Task: estimate the HSE06 hybrid DFT result for MgCdTe2 (I-42d).
Answer: bulk modulus 38 GPa

Task: estimate the DFT (PBEsol) result for Na substituting for Pb (6-fold site) in minium (lead tetroxide) (1 in 12).
Answer: substitutional energy 2.52 eV

Q: What does SevenNet-l3i5 (machine-learned potential) give for a (001)-oriented monoclinic LiInSi2O6 surface (C2/c) (10.1 Å film)?
A: The surface energy σ is 1.16 J/m^2.

Task: estimate the r2SCAN meta-GGA result for a (11-20)-oriented rhombohedral CoNi3Cu4 surface (R3m) (3.7 Å film).
Answer: magnetic moment per atom 0.53 μ_B/atom

Task: estimate the r2SCAN+rVV10 result for Bi substituting for Sb (next to 3 Cr and 3 Fe) in CrFe3Sb4 (P-3m1) (1 in 16) (remark: doubtful: it includes the strain energy of another functional's geometry).
Answer: substitutional energy 0.25 eV

Q: What does r2SCAN meta-GGA give for rhombohedral Mg2Ni3B (R-3m)?
A: The lattice constant a is 4.835 Å and the c-axis length is 10.22 Å.

Q: What does DFT (PBEsol) give for monoclinic TiPd2Au4 (C2/m)?
A: The bulk modulus is 186 GPa.

Q: What does DFT (PBEsol) give for a (11-20)-oriented rhombohedral Zr3NbN4 surface (R-3m) (6.4 Å film)?
A: The surface energy σ is 2.80 J/m^2.

Task: estimate the r2SCAN meta-GGA result for Mn substituting for Si in FeSi-type cobalt monosilicide (1 in 16).
Answer: lattice constant a 4.406 Å, average nearest-neighbor distance at the 13-coordinate dopant site 2.562 Å and ΔV_atom/V_atom 1.599 %

Q: What does DFT (PBEsol) give for Ga substituting for Co (site 3 of 3) in Mn3Co4Pt (P-4m2) (1 in 16) (remark: doubtful)?
A: The substitutional energy is -0.34 eV.

Q: What does MACE-MPA-0 (machine-learned potential) give for a neutral Zr-on-Zn antisite in Zr5ZnSb3 (P63/mcm) (36-atom cell, from the pure elements)?
A: The E_form is 2.44 eV.

Task: estimate the PET-OMAD-S (machine-learned potential) result for trigonal Ga6N3PAs2 (P31m).
Answer: elastic Debye temperature θ_D 367.8 K

Task: estimate the DFT (PBEsol) result for a (100)-oriented tetragonal CoPdNi2 surface (I-4m2) (3.6 Å film).
Answer: surface energy σ 2.32 J/m^2

Q: What does DFT (PBEsol) give for tetragonal Y2FeAl4Ge2 (I4/mmm)?
A: The mean density of states in a window of roughly ±0.4 eV centred on E_F is 0.401 states/eV per atom.

Task: estimate the optB88-vdW result for Bi substituting for Sn in tetragonal ScPt9Sn2 (P4/mmm) (1 in 4).
Answer: mean density of states in a window of roughly ±0.4 eV centred on E_F 0.442 states/eV per atom

Task: estimate the DFT (PBEsol) result for monoclinic NiCu (C2/m).
Answer: magnetic moment per atom 0.09 μ_B/atom

Task: estimate the r2SCAN+D3(BJ) result for a (001)-oriented orthorhombic TaPt2 surface (Pnma) (17.0 Å film).
Answer: electron work function 4.15 eV

Task: estimate the evGW0@r2SCAN result for a neutral Hg-on-Cd antisite (site 2 of 5) in triclinic MgCd5HgTe7 (P1) (28-atom cell).
Answer: calculated largest E_g near the Fermi energy 1.300 eV and calculated HOMO-LUMO gap 1.300 eV

In experiments on bulk In0.5Ga0.5As (alloy, F-43m), the band gap is 0.81 eV.
Task: estimate the r2SCAN meta-GGA result for a (110)-oriented chalcopyrite-ordered In0.5Ga0.5As surface (10.4 Å film).
Answer: calculated minimum direct band gap 1.123 eV

Task: estimate the r2SCAN meta-GGA result for a (001)-oriented slab of MgScNi (about 8 Å thick (on the ordered crystal's own axes)).
Answer: electron work function 3.66 eV

Q: What does r2SCAN meta-GGA give for Sn substituting for In in cubic Y3InO (Pm-3m) (1 in 8)?
A: The mean density of states in a window of roughly ±0.4 eV centred on E_F is 0.669 states/eV per atom.

Q: What does BEEF-vdW give for SrCo2Sb2 (I4/mmm)?
A: The mean density of states in a window of roughly ±0.2 eV centred on E_F is 0.528 states/eV per atom, the spin polarization P close to the Fermi level is 5.19 % and the largest on-site spin moment is 0.838 μB.

Task: estimate the DFT (PBEsol) result for a neutral vacancy on the P sublattice in monoclinic Cd2Sn2PSb3 (C2) (32-atom cell).
Answer: average outward breathing displacement of the defect's nearest neighbours -0.451 Å and largest host-atom relaxation distance 0.673 Å

Q: What does r2SCAN meta-GGA give for MoW2Mn6Si3 (C2/m)?
A: The calculated density is 10.19 g/cm³, the mean distance to the closest neighbouring atom is 2.491 Å, the lattice constant a is 8.187 Å, the b-axis length is 5.691 Å, the c-axis length is 6.406 Å and the lattice parameter β (conventional cell) is 106.7 degrees.